Simulation summary

With DFT-r2SCAN, we obtain for CaPaNi2P2 in P-3m1 an EFG tensor eigenvalue Vzz for Ca of -0.99 ×10²¹ V/m², a Ca quadrupolar asymmetry parameter ηQ of 0.00, a Ca quadrupolar coupling constant CQ (absolute value) of 0.977 MHz, a maximum calcium nuclear quadrupole resonance (NQR) frequency of 0.209 MHz, an EFG tensor eigenvalue Vzz for Ni of 6.12 ×10²¹ V/m² and a Ni quadrupolar asymmetry parameter ηQ of 0.00.